amorphous InGaZnO$_{4}$ with a low mass density of 5.53 g cm⁻³, In atom (bonded to 5 O at 2.04 to 2.30 Å), defect-free, melt-quenched sample 7 / LAK on r²SCAN geometries (remark: such values missed their lab check, which had only other elements; a learned potential made the glass) / ¹¹⁵In NMR quadrupolar coupling parameter C_Q -334 MHz
amorphous In-Ga-Zn-O (In:Ga:Zn = 3:1:2), In atom (bonded to 5 O and 1 H; to 6 O without the defect; 1.96 Å from the defect) at an O vacancy holding one H (charge +1; as H on metal; the missing O was bonded to 2 In, 1 Ga and 1 Zn; nearest metals Zn at 1.8 Å, In at 2.0 Å, In at 2.1 Å, Ga at 2.8 Å and Ga at 3.5 Å) / LAK on r²SCAN geometries (remark: such values missed their lab check, which had only other elements; a learned potential made the glass) / ¹¹⁵In NMR quadrupolar coupling parameter C_Q 202 MHz
amorphous In-Ga-Zn-O (In:Ga:Zn = 10:1:1), In atom (bonded to 7 O; to 5 O without the defect; 3.96 Å from the defect) at an O vacancy holding two H (charge 0; as two H on metals; the missing O was bonded to 3 In and 1 Zn; nearest metals In at 2.1 Å, In at 2.2 Å, Zn at 2.3 Å, In at 3.1 Å and In at 3.2 Å) / r²SCAN (remark: such values missed their lab check, which had only other elements; a learned potential made the glass; the sign means little, as η is near 1) / ¹¹⁵In NMR quadrupolar coupling parameter C_Q -176 MHz / EFG asymmetry parameter η 0.98
In-Zn-O in the amorphous phase (In:Zn at. ratio 1:3), In atom (neighbours O at 2.11, 2.14, 2.15, 2.19 and 2.23 Å; nearest metal Zn at 3.05 Å; 1.65 Å from the defect) at an O vacancy (charge +2; the missing O was bonded to 2 In and 2 Zn; nearest metals In at 1.6 Å, Zn at 2.8 Å, In at 2.8 Å, Zn at 3.2 Å and Zn at 3.2 Å) / LAK on r²SCAN geometries (remark: such values missed their lab check, which had only other elements; a learned potential made the glass; includes a lasting rearrangement of the glass) / ¹¹⁵In NMR quadrupolar coupling parameter C_Q 236 MHz / EFG asymmetry parameter η 0.59
amorphous In-Ga-Zn-O (In:Ga:Zn = 5:1:6), In atom (bonded to 6 O; 2.49 Å from the defect) at interstitial H (charge +1; as a hydroxyl; nearest metals Zn at 2.4 Å, Zn at 2.4 Å, In at 2.5 Å, Zn at 2.8 Å and In at 2.9 Å) / r²SCAN (remark: such values missed their lab check, which had only other elements; a learned potential made the glass) / ¹¹⁵In NMR quadrupolar coupling parameter C_Q 281 MHz / EFG asymmetry parameter η 0.74
amorphous In2O3, In atom (bonded to 6 O at 2.08 to 2.54 Å), defect-free, quenched sample 1 / LAK on r²SCAN geometries (remark: such values missed their lab check, which had only other elements; a learned potential made the glass; the sign means little, as η is near 1) / ¹¹⁵In NMR quadrupolar coupling parameter C_Q 139 MHz
amorphous In-Ga-Zn-O (In:Ga:Zn = 4:1:1), In atom (bonded to 6 O; 3.77 Å from the defect) at an O vacancy (charge 0; the missing O was bonded to 3 In and 1 Ga; nearest metals Ga at 1.5 Å, In at 1.8 Å, In at 2.3 Å, In at 2.8 Å and In at 3.8 Å) / LAK on r²SCAN geometries (remark: such values missed their lab check, which had only other elements; a learned potential made the glass) / ¹¹⁵In NMR quadrupolar coupling parameter C_Q 268 MHz
amorphous In-Ga-Zn-O (In:Ga:Zn = 3:1:1), In atom (bonded to 4 O and 1 H; to 5 O without the defect; 1.97 Å from the defect) at an O vacancy holding one H (charge +1; as H on metal; the missing O was bonded to 2 In and 2 Zn; nearest metals Zn at 1.8 Å, In at 2.2 Å, Zn at 2.6 Å, In at 3.1 Å and Ga at 3.1 Å) / r²SCAN (remark: such values missed their lab check, which had only other elements; a learned potential made the glass) / ¹¹⁵In NMR quadrupolar coupling parameter C_Q 376 MHz / EFG asymmetry parameter η 0.31
In-Ga-O in the amorphous phase (In:Ga at. ratio 3:1), In atom (bonded to 6 O; 3.66 Å from the defect) at interstitial H (charge -1; as H on metal; nearest metals In at 1.8 Å, In at 2.0 Å, Ga at 3.3 Å, Ga at 3.4 Å and Ga at 3.5 Å) / r²SCAN (remark: such values missed their lab check, which had only other elements; a learned potential made the glass; usually not the lowest form at this charge; includes a lasting rearrangement of the glass) / ¹¹⁵In NMR quadrupolar coupling parameter C_Q 189 MHz / EFG asymmetry parameter η 0.70
amorphous In-Ga-Zn-O (In:Ga:Zn = 2:1:1), In atom (neighbours O at 2.05, 2.15, 2.20 and 2.20 Å; H at 1.80 Å; nearest metal In at 3.28 Å; 1.8 Å from the defect) at interstitial H (charge -1; as H on metal; nearest metals In at 1.8 Å, Ga at 2.4 Å, In at 2.6 Å, In at 3.2 Å and Zn at 3.4 Å) / r²SCAN (remark: such values missed their lab check, which had only other elements; a learned potential made the glass; usually not the lowest form at this charge; includes a lasting rearrangement of the glass) / ¹¹⁵In NMR quadrupolar coupling parameter C_Q -233 MHz / EFG asymmetry parameter η 0.28
In-Ga-O in the amorphous phase (In:Ga at. ratio 1:1), In atom (bonded to 5 O at 2.04 to 2.16 Å) (the higher in coupling of 2 such), defect-free, melt-quenched sample 4 / r²SCAN with semicore states (remark: such values missed their lab check, which had only other elements; a learned potential made the glass) / ¹¹⁵In NMR quadrupolar coupling parameter C_Q 205 MHz
amorphous In-Zn oxide (In:Zn = 5:1), In atom (bonded to 6 O; 2.80 Å from the defect) at interstitial H (charge +1; as a hydroxyl; nearest metals In at 2.4 Å, In at 2.5 Å, In at 2.6 Å, In at 2.8 Å and In at 3.3 Å) / r²SCAN (remark: such values missed their lab check, which had only other elements; a learned potential made the glass) / ¹¹⁵In NMR quadrupolar coupling parameter C_Q 246 MHz / EFG asymmetry parameter η 0.63
In-Ga-O in the amorphous phase (In:Ga at. ratio 2:1), In atom (bonded to 4 O at 2.03 to 2.13 Å), defect-free, melt-quenched sample 2 / HSE06 on r²SCAN geometries (remark: such values missed their lab check, which had only other elements; a learned potential made the glass) / ¹¹⁵In NMR quadrupolar coupling parameter C_Q -211 MHz